r²SCAN run on GaSb (gallium antimonide) (space group F-43m, #216), [11-2] shear on (111) at fixed hydrostatic p = 4 GPa, other σ_ij relaxed, σ and ε taken with respect to the unsheared state at p finished: bond distance r_Ga–Sb (bond with the largest elongation, shear strain 0%) = 2.600 Å, bond distance r_Ga–Sb (bond with the largest elongation, shear strain 1.4%) = 2.602 Å, bond distance r_Ga–Sb (bond with the largest elongation, shear strain 3.5%) = 2.606 Å, bond distance r_Ga–Sb (bond with the largest elongation, shear strain 7%) = 2.613 Å, bond distance r_Ga–Sb (bond with the largest elongation, shear strain 10.5%) = 2.619 Å, bond distance r_Ga–Sb (bond with the largest elongation, shear strain 14%) = 2.626 Å